Calculated properties

[r2SCAN] tetragonal tantalum phosphide (TaP) [I4_1md], self-supporting film (orientation (001), thickness 2.85 nm), 20 atomic layers, unlike faces with the top one Ta-terminated, 300 K, current along the more conductive in-plane <100> axis, by projection on atomic spheres (remark: magnetic here, unlike the bulk, perhaps spuriously; functionals differ widely on its moments): surface-state fraction GSS/G of the ballistic conductance (states over 75% localised within 5 Å of the surface) = 48 %